First-principles data

| Compound | Theory | Result |
|---|---|---|
| I-42d CuInS2(101) on I-42d SiO2(110) | r2SCAN+rVV10 with HSE06 band edges | valence band lineup (CuInS$_2$ measured from SiO$_2$) 3.40 eV; conduction band lineup (CuInS$_2$ measured from SiO$_2$) -3.24 eV |
| Li$_3$NbO$_4$(110) on top of LaYO$_3$(100) | r2SCAN+rVV10 with HSE06 band edges | valence band lineup (Li$_3$NbO$_4$ measured from LaYO$_3$) -1.03 eV; conduction band lineup (Li$_3$NbO$_4$ measured from LaYO$_3$) -1.90 eV |
| CdZnTe$_2$(100) [zincblende (110)] on top of AlAs(110) | r2SCAN+rVV10 with HSE06 band edges | valence band lineup (CdZnTe$_2$ measured from AlAs) 0.37 eV; conduction band lineup (CdZnTe$_2$ measured from AlAs) -0.08 eV |
| R-3c Al6Ge5(11-20) on R-3m YOF(0001) | r2SCAN+rVV10 with HSE06 band edges | valence band lineup (Al$_6$Ge$_5$ measured from YOF) 4.48 eV; conduction band lineup (Al$_6$Ge$_5$ measured from YOF) -1.37 eV |
| Cmcm InPO4(010) on P-3m1 CaMg2N2(10-11) | r2SCAN+rVV10 with HSE06 band edges | valence band lineup (InPO$_4$ measured from CaMg$_2$N$_2$) -2.59 eV; conduction band lineup (InPO$_4$ measured from CaMg$_2$N$_2$) -1.37 eV |
| AlAsO$_4$(01$\bar{1}$2) on top of rhombohedral Al$_2$O$_3$(01$\bar{1}$2) | r2SCAN+rVV10 with HSE06 band edges | valence band lineup (AlAsO$_4$ measured from Al$_2$O$_3$) -0.48 eV; conduction band lineup (AlAsO$_4$ measured from Al$_2$O$_3$) -2.45 eV |
| Fm-3m HfO2(111) on I41/a HfGeO4(112) | r2SCAN+rVV10 with HSE06 band edges | valence band lineup (HfO$_2$ measured from HfGeO$_4$) 0.32 eV; conduction band lineup (HfO$_2$ measured from HfGeO$_4$) -0.49 eV |
| CuInTe$_2$(103) on top of Ba$_3$Nb$_2$O$_8$(01$\bar{1}$5) | r2SCAN+rVV10 with HSE06 band edges | valence band lineup (CuInTe$_2$ measured from Ba$_3$Nb$_2$O$_8$) 3.61 eV; conduction band lineup (CuInTe$_2$ measured from Ba$_3$Nb$_2$O$_8$) -1.75 eV |